First-principles data

According to ωB97X-D3(BJ), gaseous AsMe2(NHtBu) (name: (tert-butylamino)dimethylarsine) has a shortest As-C distance (center to ligand) of 1.950 Å, a longest As-C distance (center to ligand) of 1.962 Å, a As-N distance of 1.851 Å, a C-As-C angle of 96 degrees, a smallest C-As-N angle of 96 degrees and a largest C-As-N angle of 101 degrees.